Calculated properties

When C12H14B2F8N2 [P2_1/c, No. 14] is calculated with HSE06 hybrid DFT, the theoretical least direct gap is 4.03 eV and the theoretical band gap with spin-orbit coupling is 4.03 eV.